DFT results

formula; system; functional; remark; decadic logarithm of the rate coefficient in s⁻¹ for reaction out of the adsorbed state at 250 °C
clean (0001) facet of Ru; "reaction HfCp(NMe2)3 → Hf(C5H5)(NMe2)2* + NMe2* (HfCp(NMe2)3 = (cyclopentadienyl)tris(dimethylamido)hafnium) at a full inhibitor layer of butyltrihydroxysilane (bound by Si(nBu)(OH)3 → SiC4H11O3* + ½ H2; 5.1 per nm²), less one molecule per cell,, 1.57 nm² cell, gas at 10 Pa"; transition-state theory on optB88-vdW//r2SCAN+rVV10; "not checked against measurements; from a constrained structure, not a true saddle; the reference layer relaxed to a lower form; with estimated vibrations"; -42.6
β-Si3N4(0001) with 6.0 OH and 6.0 NH per nm², carrying the product of O-H* + Mo(NtBu)2(NMe2)2 → O-Mo(NtBu)2(NMe2)* + HNMe2; reaction Mo(NtBu)2(NMe2)* + H2 → MoH(NtBu)(NHtBu)(NMe2)*, 1.50 nm² cell, gas at 10 Pa; transition-state theory on optB88-vdW//r2SCAN+rVV10; "not checked against measurements; a lower path may exist; the precursor's own reaction is doubtful; the slab has a lower form; with estimated vibrations"; -4.8
amorphous SiO2 with 4.1 OH per 100 Å² of surface; "reaction O-[C3H9Si]* + CoCp(CO)2 → O-Co(CO)2* + [C3H9Si]C5H5 (CoCp(CO)2 = dicarbonyl(cyclopentadienyl)cobalt) at a full inhibitor layer of (dimethylamino)trimethylsilane (bound by SiMe3(NMe2) + H* → SiC3H9* + C2H7N; 2.8 per nm²), less one molecule per cell,, 1.45 nm² cell, gas at 10 Pa"; transition-state theory on rev-vdW-DF2//r2SCAN+rVV10; "not checked against measurements; from a constrained structure, not a true saddle; one patch of a glass that a learned potential made; the slab has a lower form; with estimated vibrations"; -26.8
Si(100)-(2×1) surface with one OH and one H per dimer and all OH groups aligned on one side of the row; "reaction Si-H* + RuCp2 → Si-Ru(C5H5)* + CpH (with further changes of bonds; RuCp2 = bis(cyclopentadienyl)ruthenium), 1.18 nm² cell, gas at 10 Pa"; transition-state theory on rev-vdW-DF2//r2SCAN+rVV10; this method missed its lab check on sticking probabilities; -8.0